DFT results

[rev-vdW-DF2//r2SCAN+rVV10] Cu (111), bare, inhibitor layer of aniline (bound by aniline → C6H6N* + ½ H2), 1.48 nm² supercell (remark: r2SCAN+rVV10 missed its lab check on layers' densities and losses): reaction energy per added molecule (from 4 to 4.7 per nm²) = 0.21 eV
[ωB97M-V//r2SCAN+rVV10] adsorbate-free amorphous HfO2, inhibitor layer of butanethiol (bound by BuSH → C4H9S* + H*), 1.19 nm² supercell (remark: r2SCAN+rVV10 missed its lab check on layers' densities and losses; one more molecule would fit; one patch of a glass that a learned potential made): reaction energy per added molecule (from 0 to 0.8 per nm²) = -2.32 eV, reaction energy per added molecule (from 0.8 to 1.7 per nm²) = -1.84 eV
[optB88-vdW//r2SCAN+rVV10] amorphous Al2O3 with 7.2 OH/nm², inhibitor layer of ethanethiol (bound by EtSH + OH* → C2H5S* + H2O), 1.11 nm² supercell (remark: r2SCAN+rVV10 missed its lab check on layers' densities and losses; one patch of a glass that a learned potential made; the slab has a lower form): reaction energy per added molecule (from 0 to 0.9 per nm²) = 0.15 eV, reaction energy per added molecule (from 0.9 to 1.8 per nm²) = 0.10 eV, reaction energy per added molecule (from 1.8 to 2.7 per nm²) = 0.02 eV, reaction energy per added molecule (from 2.7 to 3.6 per nm²) = 0.01 eV
[BEEF-vdW on rev-vdW-DF2 geometries] (0001)-oriented alpha-quartz SiO2 substrate with 9.7 geminal surface hydroxyls per nm², ordered monolayer of the silanetriol C6H7F9O3Si (O-H* + R-Si(OH)3 → O-Si(OH)2R* + H2O, R = 1H,1H,2H,2H-perfluorohexyl) (remark: not checked against measurements; the silanes aren't cross-linked; a small difference, which magnifies errors): reaction energy per added molecule (on going from 2.44 to 3.25 per nm², negative if favourable) = -0.3 eV